Simulation summary

| compound | space group | system | theory | remark | E_surf [J/m²] |
|---|---|---|---|---|---|
| Ca2Rh2Sb | C2/c | (100) surface, 9.6 Å film | HSE06 | doubtful: it includes the strain energy of another functional's geometry | 1.10 |
| Pb5SSe4 | I4/m | (001) surface, 12.1 Å film | N12 | doubtful: it includes the strain energy of another functional's geometry | 0.12 |
| EuPdP | P63/mmc | (11-20) surface, 8.2 Å film | HSE06 | doubtful: it includes the strain energy of another functional's geometry | 1.18 |
| Al1 Co1 La2 O6 (11-20) | R-3 | 10.7 Å film | HISS | doubtful: it includes the strain energy of another functional's geometry | 1.57 |
| Bi4 S1 Y5 (001) | I4/m | 9.2 Å film | PET-OMAD-S (machine-learned potential) | - | 0.52 |
| Al3 Cu4 W1 (110) | P4/mmm | 3.9 Å film | EAM (force field) | - | 1.60 |
| Pd4 Ti1 (001) | I4/m | 5.8 Å film | r2SCAN | - | 1.78 |
| Ir1 Mg1 Sc1 Zr1 (110) | F-43m | 18.8 Å film | r2SCAN | doubtful: the cells may differ in a second way, such as a distortion that only some of them made, so their differences needn't come from the stated change | 0.98 |
| Zr8Au | I4/mmm | (100) surface, 9.5 Å film | mBEEF | doubtful: it includes the strain energy of another functional's geometry | 1.69 |
| Ag1 Mg1 Sn1 (110) | I4/mmm | 4.5 Å film | HSE06 | doubtful: it includes the strain energy of another functional's geometry | 0.59 |
| Ca3 Ga3 Ge1 Pd2 (10-10) | P-62m | 6.3 Å film | PBEsol | - | 1.02 |
| SmScO3 (samarium scandate) | Pnma | (100)-oriented surface, 8.6 Å film | MACE-MPA-0 (machine-learned potential) | - | 1.14 |